First-principles data

DFT-LDA run on trigonal Rb₂KNb₃O₉ (space group P3m1) (remark: doubtful: it includes the strain energy of another functional's geometry) finished: energy of mixing from KNbO3 and RbNbO3 in the R3m structure = 1.476 meV/atom